Simulation summary

With r2SCAN, we obtain for a tungsten disilicide/silicon(111) Schottky junction, with interfacial Ag an energy per unit interface area of 1.77 J/m^2.
With r2SCAN, we obtain for Hf2Pd on ZnO(10-10) an energy per unit interface area of -2.25 J/m^2.
With r2SCAN, we obtain for a Nb$_2$AlC/α-Ga$_2$O$_3$(0001) Schottky junction an energy per unit interface area of -2.21 J/m^2.
Calculations on an YAu/6H-SiC(000$\bar{1}$) Schottky junction with r2SCAN yield an energy per unit interface area of 1.51 J/m^2.
Calculations on a ScRu/germanium(001) Schottky junction with r2SCAN yield an energy per unit interface area of -0.27 J/m^2.
With r2SCAN, we obtain for an indium/c-BN(001) Schottky junction an energy per unit interface area of 4.66 J/m^2.
Calculations on a europium/β-Ga$_2$O$_3$(100) Schottky junction with r2SCAN yield an energy per unit interface area of -4.30 J/m^2.
With r2SCAN, we obtain for a NbCr$_2$/AlGaN$_2$(000$\bar{1}$) Schottky junction an energy per unit interface area of 1.33 J/m^2.